Simulation summary

monoclinic PdAs2 [C2/c], Pt replacing Pd (Pt_Pd), sublattice concentration 1/18 by PET-MAD-S 1.6 (machine-learned potential) => substitution energy E_sub -0.25 eV
monoclinic HfZr4C2N3 [Cm], P replacing C (P_C) (next to 2 Hf and 4 Zr), sublattice concentration 1/6 by DFT (PBE) => substitution energy E_sub 1.18 eV
NaCl-type CdS, In replacing Cd (In_Cd), sublattice concentration 1/16 by PBE+D3(BJ) (remark: doubtful: it includes the strain energy of another functional's geometry) => substitution energy E_sub -0.17 eV
tetragonal Ti3Pd5 [P4/mmm], Li replacing Pd (Li_Pd) (next to 5 Pd and 5 Ti), sublattice concentration 1/20 by PET-OMAD-S (machine-learned potential) => substitution energy E_sub 0.62 eV
trigonal Pd6GeSi2 [P31m], Li replacing Pd (Li_Pd) (11-fold site), sublattice concentration 1/18 by DFT (PBEsol) => substitution energy E_sub -0.20 eV
triclinic Ga2AlSb3 [P1], Cd replacing Ga (Cd_Ga) (site 2 of 4), sublattice concentration 1/8 by AM05 (remark: doubtful: it includes the strain energy of another functional's geometry) => substitution energy E_sub 0.82 eV
orthorhombic In2Ga5P7 [Imm2], Hf replacing In (Hf_In), sublattice concentration 1/4 by PET-OMat-S (machine-learned potential) => substitution energy E_sub -0.34 eV
kotoite (Mg3B2O6), In replacing Mg (In_Mg) (site 2 of 2), sublattice concentration 1/12 by DFT (PBEsol) => substitution energy E_sub 5.25 eV
HfZrCN [R3m], Mo substituting for Hf, 1 in 7 by DFT (PBEsol) (remark: doubtful: it includes the strain energy of another functional's geometry) => substitution energy E_sub 2.56 eV
cubic antiperovskite Na3OCl, S replacing Cl (S_Cl), sublattice concentration 1/8 by r2SCAN meta-GGA => substitution energy E_sub 2.52 eV
hexagonal KMo3S3 [P63/m], Nb replacing Mo (Nb_Mo), sublattice concentration 1/12 by PET-OMat-S (machine-learned potential) => substitution energy E_sub -0.27 eV
cubic ordered InAs0.75P0.25 [P-43m], Ge replacing As (Ge_As), sublattice concentration 1/12 by DFT (PBE) (remark: doubtful) => substitution energy E_sub 1.18 eV
In2GaAlO6 [R3], Cd substituting for Al, 1 in 4 by DFT (PBE) => substitution energy E_sub 6.55 eV
monoclinic KFeTe2 [C2/c], Cd replacing Fe (Cd_Fe), +3% biaxial strain in the (010) plane, 1/8 doping by MACE-MPA-0 (machine-learned potential) => substitution energy E_sub -0.65 eV
rock-salt SnAs [Fm-3m], Ge substituting for As, 1 in 16 by PET-MAD-S 1.6 (machine-learned potential) => substitution energy E_sub 0.67 eV
CdZn2S2Se [P3m1], Al substituting for Zn (next to 3 S and 1 Se), 1 in 8 by DFT (PBEsol) => substitution energy E_sub 0.68 eV
cubic LiMgPdHg [F-43m], Zn replacing Hg (Zn_Hg), sublattice concentration 1/8 by PET-OMAD-S (machine-learned potential) => substitution energy E_sub 0.07 eV
Ti2ZrCN2 [I4mm], S substituting for N (next to 2 Ti and 4 Zr), 1 in 10 by PET-OMat-S (machine-learned potential) => substitution energy E_sub 2.91 eV
tetragonal Ge5HfN8 [I-4], Sb replacing Ge (Sb_Ge) (site 2 of 2), sublattice concentration 1/10 by r2SCAN meta-GGA => substitution energy E_sub 2.38 eV
trigonal Nb2C [P-3m1], B replacing C (B_C), sublattice concentration 1/9 by DFT (PBEsol) (remark: doubtful: it includes the strain energy of another functional's geometry) => substitution energy E_sub 0.67 eV
SnGeBi4Te8 [P-1], Sb substituting for Te (site 2 of 4), 1 in 16 by vdW-DF-C09 (remark: doubtful: it includes the strain energy of another functional's geometry) => substitution energy E_sub 0.65 eV
hexagonal TaMoS4 [P-6m2], As replacing S (As_S) (next to 3 Mo), sublattice concentration 1/36 by PBE+D3(BJ) => substitution energy E_sub 1.87 eV
monoclinic Sr2MgB2S6 [C2/m], P replacing S (P_S) (3-fold site), sublattice concentration 1/18 by DFT (PBE) (remark: doubtful: it includes the strain energy of another functional's geometry) => substitution energy E_sub 2.15 eV
orthorhombic MnSiN2 [Pna21], Bi replacing Si (Bi_Si), sublattice concentration 1/8 by DFT (PBEsol) (remark: doubtful: it includes the strain energy of another functional's geometry) => substitution energy E_sub 6.72 eV
GeSc2Te4, Hg substituting for Sc in a sheet, 1 in 8 by DFT (PBE) (remark: doubtful: it includes the strain energy of another functional's geometry) => substitution energy E_sub 3.08 eV
trigonal VSiC2 [P3m1], Al replacing Si (Al_Si), sublattice concentration 1/9 by SevenNet-l3i5 (machine-learned potential) => substitution energy E_sub 0.20 eV
hexagonal ordered MoS0.5Se1.5 [P-6m2], P replacing S (P_S), sublattice concentration 1/6 by PBE+D3(BJ) => substitution energy E_sub 1.54 eV
tetragonal WGeSi [I4mm], Bi replacing Ge (Bi_Ge), sublattice concentration 1/9 by rev-vdW-DF2 (remark: doubtful: it includes the strain energy of another functional's geometry) => substitution energy E_sub 3.23 eV
monoclinic Li2ZnSi3 [Cm], Al replacing Si (Al_Si) (next to 3 Li and 4 Si), sublattice concentration 1/12 by DFT (PBE) => substitution energy E_sub -0.36 eV
monoclinic ordered Sn0.5GeSi1.5N4 [C2], In replacing Si (In_Si) (site 2 of 2), sublattice concentration 1/6 by PET-OMat-S (machine-learned potential) => substitution energy E_sub 4.22 eV
C54 TiSi2, Sc replacing Ti (Sc_Ti), sublattice concentration 1/12 by MACE-MPA-0 (machine-learned potential) => substitution energy E_sub 0.77 eV
rhombohedral ordered HgS0.5Te0.5 [R3m], Bi replacing Te (Bi_Te), sublattice concentration 1/7 by DFT (PBEsol) => substitution energy E_sub 1.07 eV